Computed values

rev-vdW-DF2 gives Ir substituting for one Mo atom at a depth of 3.0 Å in Mo(100) an Ir height above the topmost atoms of the clean surface of -3.04 Å, an off-center displacement of Ir of 0.01 Å, a nearest-neighbor Ir–Mo distance of 2.73 Å, an Ir Bader charge of -1.16 e and a maximum host-atom displacement of 0.21 Å.